Simulation summary

When a Si atom (bonded to 4 O at 1.59 to 1.75 Å; 2.3 Å from the defect's centre; 1.8 Å into the amorphous SiO2 from the interface) at interstitial H (charge +1; 1.4 Å into the amorphous SiO2 from the interface) in a stack of Si(111)–SiO2 interface is calculated with PBEsol ΔSCF on HSE06 geometries (remark: atoms' shifts narrowly missed their lab check; one small model of the interface; the frozen core made Si's shifts 12% too large in test molecules; includes this model's interface dipole), the Si 2p core-level binding-energy shift ΔEB from the average peak position inside the pristine silicon is 4.35 eV, the initial-state term of the Si 2p XPS chemical shift, measured from the mean peak position within the Si layer of the defect-free model is 2.51 eV and the ΔBE(Si 2p), final-state term, w.r.t. mean line inside defect-free Si is 1.84 eV.